First-principles data

We ran HSE06 on r2SCAN geometries on an O atom (bonded to 1 In, 1 Ga and 1 Zn; 3.24 Å from the defect) at an O vacancy (charge +2; the missing O was bonded to 2 In and 1 Ga; nearest metals In at 2.4 Å, In at 2.5 Å, Ga at 2.9 Å, Ga at 3.0 Å and Zn at 3.1 Å) in amorphous InGaZnO4 of low density (5.53 g/cm³) (remark: such values missed their lab check; a learned potential made the glass) and found that its ¹⁷O QCC (C_Q) is 4.97 MHz. We ran LAK on r2SCAN geometries on an O atom (bonded to 3 In and 1 Zn; 2.41 Å from the defect) at an O vacancy holding one H (charge -1; as H on metal; the missing O was bonded to 3 In and 1 Zn; nearest metals Zn at 1.8 Å, In at 2.2 Å, In at 2.7 Å, In at 2.8 Å and In at 3.4 Å) in amorphous 2:1:1 indium-gallium-zinc oxide (remark: such values missed their lab check; a learned potential made the glass; it may ionize in a larger cell; metals trap two of the electrons, and in HSE06 such forms are almost never as stable as charge +1) and found that its ¹⁷O QCC (C_Q) is -2.73 MHz. We ran r2SCAN meta-GGA on an O atom (bonded to 2 In and 2 Ga; 2.41 Å from the defect) at interstitial H (charge -1; as H on metal; nearest metals In at 2.0 Å, Ga at 2.1 Å, In at 2.2 Å, Ga at 2.6 Å and Ga at 3.0 Å) in amorphous 2:2:1 indium-gallium-zinc oxide (remark: such values missed their lab check; a learned potential made the glass; usually not the lowest form at this charge) and found that its ¹⁷O QCC (C_Q) is 2.63 MHz and its quadrupolar asymmetry parameter ηQ is 0.73. We ran HSE06 on r2SCAN geometries on an O atom (bonded to 2 In and 1 Zn at 1.92 to 2.12 Å) in amorphous 5:1:6 indium-gallium-zinc oxide (pristine structure from quench run 3) (remark: such values missed their lab check; a learned potential made the glass) and found that its ¹⁷O QCC (C_Q) is -5.84 MHz. When an O atom (neighbours Ga at 1.85 Å (which has 4 O), Ga at 1.94 Å (6 O), Ga at 1.96 Å (5 O); 3.19 Å from the defect) at an O vacancy holding one H (charge +1; as H on metal; the missing O was bonded to 1 In and 3 Ga; nearest metals Ga at 2.0 Å, In at 2.3 Å, Ga at 2.4 Å, Ga at 2.9 Å and In at 3.6 Å) in amorphous oxide of In and Ga in the atomic ratio 1:5 is calculated with LAK on r2SCAN geometries (remark: such values missed their lab check; a learned potential made the glass; the sign means little, as η is near 1), the ¹⁷O QCC (C_Q) is 4.14 MHz and the quadrupolar asymmetry parameter ηQ is 0.95.